Simulation summary

## surface reaction BOC(CF₃)(CHC(CF₃)(O))(ads) → hfac(ads) + B(ads) on Rh(100), hfac: hexafluoroacetylacetonate
optB88-vdW//rev-vdW-DF2 results
remark: not checked against measurements
reaction energy at infinite separation of the adsorbed species: 0.16 eV

## the reaction N2H4* → 2 NH2* on Ir(100)
optB88-vdW//rev-vdW-DF2 results
remark: not checked against measurements
reaction energy at infinite separation of the adsorbed species: -2.13 eV